Computed values

* YSc8 (I4/mmm), (110) surface, 13.8 Å film: DFT-r2SCAN density of states within about 0.2 eV of the Fermi energy 2.314 states/eV per atom
* BaPd2Al3 (Cmcm, No. 63), Au replacing Pd (Au_{Pd}), sublattice concentration 1/8: LAK density of states within about 0.4 eV of the Fermi energy 0.393 states/eV per atom
* Nb2WMo2S10 (Cm, No. 8), 2D form, layer count 1: rVV10 work function Φ 6.01 eV
* YZnNiGe2 (I-4m2, No. 119), (100) surface, 8.0 Å slab: r2SCAN+rVV10 density of states within about 0.2 eV of the Fermi energy 0.498 states/eV per atom
* Ag3PO4 (P-1, No. 2), Co replacing Ag (Co_{Ag}) (4-fold site), sublattice concentration 1/12: DFT-r2SCAN (remark: doubtful: the moment doesn't fit the electron count, so bands are partly filled on this k-mesh) net spin magnetic moment per cell 2.582 Bohr magnetons, largest atomic spin magnetic moment 2.384 Bohr magnetons
* Cd6SSe2Te3 (Cm, No. 8): vdW-DF3-opt1 ΔEf -0.45 eV atom⁻¹
* Sc2Zn (I4/mmm), (100) surface, 8.1 Å film: DFT (LDA) (remark: doubtful: it includes the strain energy of another functional's geometry) surface energy γ 1.70 J/m2
* Y2Re3NiSi4 (P-4m2): PBEsol+DMFT largest long-lived d-shell local moment in the paramagnetic state 0.011 Bohr magnetons, max. instantaneous d moment 1.008 Bohr magnetons, ratio of the quasiparticle effective mass to the band mass 1.014
* TaW3S4Se4 (Cm), Cl substituting for Se (site 4 of 4), 1 in 8: vdW-DF-C09 (remark: doubtful: it includes the strain energy of another functional's geometry) substitution energy E_sub -1.42 eV
* SrAu3Ga2 (P6/mmm, No. 191): DFT-r2SCAN calculated density 11.00 g/cm³, mean nearest-neighbour distance 2.791 Å
* Bi2STeI2, Br substituting for I (site 2 of 2) in a sheet, 1 in 12: vdW-DF-cx (remark: doubtful: it includes the strain energy of another functional's geometry) substitution energy E_sub -0.25 eV
* KTiS2 (R3m, No. 160), (11-20) surface, 3.5 Å slab: PET-OMAD-S (machine-learned potential) (remark: doubtful: the cell's symmetry or starting geometry may have kept it from a lower structure) surface energy γ 0.31 J/m2
* FeCo8 (I4/mmm, No. 139): PET-OMat-S (machine-learned potential) C44 128.9 GPa, Poisson's ratio (Voigt–Reuss–Hill average) 0.286, longitudinal sound velocity vl (polycrystalline) 5.718 km s⁻¹, transverse acoustic velocity vT in polycrystalline form 3.129 km s⁻¹, θD from elastic constants 467.6 K
* Ga5As2Sb3 (I-4m2, No. 119), Se replacing Sb (Se_{Sb}) (site 2 of 2), sublattice concentration 1/9: DFT-r2SCAN unit-cell parameter a 4.205 Å, lattice parameter c 29.74 Å, mean distance between the dopant and its 4 nearest neighbours 2.587 Å, atomic volume change ΔΩ/Ω0 -0.095 %
* PdNiTe (Pnma), (010) surface, 7.5 Å film: DFT (LDA) density of states within about 0.2 eV of the Fermi energy 0.738 states/eV per atom
* Rh3In (I4/mmm, No. 139): DFT-r2SCAN density of states within about 0.4 eV of the Fermi energy 0.976 states/eV per atom
* Hg3ZrSe2Br6 (P21/c, No. 14), (001) surface, 20.3 Å slab: mBEEF calculated bandgap energy 1.77 eV
* ScGa2N3 (Cmc21, No. 36), (110) surface, 9.7 Å slab: r2SCAN+D3(BJ)-ATM+SOC electron affinity 2.39 eV
* SrAu11Cu (P-1, No. 2), neutral Au vacancy (V_{Au}) (next to 9 Au and 1 Cu), vs. pure elements, 26 atoms/cell: r2SCAN+SOC (remark: doubtful: it includes the strain energy of another functional's geometry) formation enthalpy 0.78 eV
* Ti5Mo3N4 (Pmm2, No. 25), neutral N vacancy (V_{N}) (next to 5 Mo and 1 Ti), calculated in a cell of 24 atoms: DFT-PBEsol density of states within about 0.4 eV of the Fermi energy 0.715 states/eV per atom
* MgAu2Ga (P63/mmc, No. 194), In replacing Ga (In_{Ga}), sublattice concentration 1/8: r2SCAN+D3(BJ)+SOC (remark: doubtful: it includes the strain energy of another functional's geometry) substitution energy E_sub 0.19 eV
* Cr2Co (I4/mmm), (110) surface, 8.5 Å film: optB88-vdW work function Φ 4.42 eV
* BaZn2Al (R-3m), (11-20) surface, 4.4 Å film: DFT-HSE06 density of states within about 0.2 eV of the Fermi energy 0.377 states/eV per atom
* Au4CuGa (Cmmm, No. 65), (010) surface, 5.4 Å slab: DFT-r2SCAN (remark: doubtful: the k-mesh, or the interpolation on it, may be too coarse) work function Φ 4.67 eV
* HfZr3Si8 (Cm): PET-OMAD-S (machine-learned potential) ΔEf -0.74 eV atom⁻¹
* Sr2MgPd4Sb3 (P-4m2), Bi substituting for Sb (5-fold site), 16.7% Bi: DFT-r2SCAN unit-cell parameter a 4.609 Å, lattice parameter c 10.87 Å, mean distance between the dopant and its 5 nearest neighbours 2.787 Å, atomic volume change ΔΩ/Ω0 1.185 %
* YCuOSe (P4/nmm, No. 129), (100) surface, 7.7 Å slab: DFT-PBEsol E_vac − E_VBM 3.64 eV
* CuZn2GaSe4 (R3m), neutral Se vacancy (next to 1 Ga and 3 Zn), 32-atom cell: BEEF-vdW density of states within about 0.4 eV of the Fermi energy 0.202 states/eV per atom
* Mg2LaAg (F-43m, No. 216): SOGGA density of states within about 0.4 eV of the Fermi energy 0.560 states/eV per atom
* Ba6Sr2Pd (Fm-3m, No. 225), neutral N interstitial (N_{i}), vs. pure elements, 36 atoms/cell: r2SCAN+D3(BJ) (remark: doubtful: it includes the strain energy of another functional's geometry) formation enthalpy -1.78 eV
* Mg3ZnGa2P2N8 (P1, No. 1): DFT-r2SCAN CBM effective mass 0.32 mₑ
* Cs4CrTe4 (I-42m, No. 121), (110) surface, 10.6 Å slab: DFT-PBEsol electron affinity 2.99 eV